DFT results

- monoclinic NiBi6Br [C2/m], NSP calculation: r2SCAN+rVV10 formation energy per atom -0.1 eV/atom
- tetragonal In2Te [P4/nmm]: GGA-PBEsol formation energy per atom -0.1 eV/atom; vs experiment: In2Te (phase not stated): formation enthalpy -19 kcal/mol (298 K)
- triclinic SnPO3F [P1]: r²SCAN formation energy per atom -2.2 eV/atom
- Bi2InAlSe6 [R3m]: optB86b-vdW formation energy per atom -0.5 eV/atom
- trigonal W3Re2B4C3 [P3m1]: r²SCAN formation energy per atom -0.2 eV/atom
- SrHgSbH [P3m1]: r²SCAN formation energy per atom -0.6 eV/atom
- tetragonal YZrS [P4/nmm]: r²SCAN formation energy per atom -1.5 eV/atom
- orthorhombic Ba4O3Te [Pmmm]: r²SCAN formation energy per atom -2.5 eV/atom
- UFe3B2 [P6/mmm]: GGA-PBE formation energy per atom -0.4 eV/atom
- tetragonal K2PtBr4 [P4/mmm]: r²SCAN formation energy per atom -1.3 eV/atom; vs experiment: formation enthalpy -915 kJ/mol (298 K)
- alpha-RuP4: r²SCAN formation energy per atom -0.5 eV/atom
- orthorhombic Mo2ReAlSi3B2 [Amm2]: r²SCAN formation energy per atom -0.3 eV/atom
- orthorhombic Na2HfCl6 [P2_12_12_1]: r2SCAN+rVV10 formation energy per atom -2.2 eV/atom; vs experiment: Na2HfCl6 (phase not stated): formation enthalpy -1857 kJ/mol (298 K)
- Nb5Si3C Nowotny phase: r²SCAN formation energy per atom -0.7 eV/atom
- NaCe2N3 [Immm]: r²SCAN formation energy per atom -1.3 eV/atom
- orthorhombic GaSCl [Pmn2_1]: r2SCAN+rVV10 formation energy per atom -1.1 eV/atom
- YGaGe [P-6m2]: r²SCAN formation energy per atom -0.7 eV/atom
- RbAc2CuTeSe3 [Cmcm]: r²SCAN formation energy per atom -1.7 eV/atom
- monoclinic CuMnInSe2 [Cm]: r²SCAN formation energy per atom -0.5 eV/atom
- scheelite-type NaTcO4 [I4_1/a]: r2SCAN+rVV10 formation energy per atom -1.8 eV/atom
- chalcopyrite CaGeN2: DFT-LDA formation energy per atom -1.0 eV/atom
- rhombohedral Nb2BAs [R3m]: r²SCAN formation energy per atom -0.8 eV/atom
- Mg3Nb6O11 [P-3m1]: r²SCAN formation energy per atom -2.7 eV/atom
- hexagonal YbAuCd [P-62m]: r²SCAN formation energy per atom -0.7 eV/atom
- monoclinic V3S4 [C2/m]: r²SCAN formation energy per atom -1.3 eV/atom
- triclinic ordered BaSe0.5S1.5 [P1]: r2SCAN+rVV10 formation energy per atom -1.7 eV/atom
- BaPtAs [P-6m2]: r2SCAN+rVV10 formation energy per atom -1.1 eV/atom
- monoclinic CsPtBr3 [C2/m]: r2SCAN+rVV10 formation energy per atom -1.0 eV/atom
- triclinic Na2Sr2PbO5 [P-1]: r²SCAN formation energy per atom -2.1 eV/atom
- LiTc3Pt2 [P-6m2]: r²SCAN formation energy per atom -0.2 eV/atom
- tetragonal CaBiO2I [I4mm]: r2SCAN+rVV10 formation energy per atom -2.0 eV/atom
- Th(UO2)6(SO4)8 [Fm-3]: r²SCAN formation energy per atom -2.3 eV/atom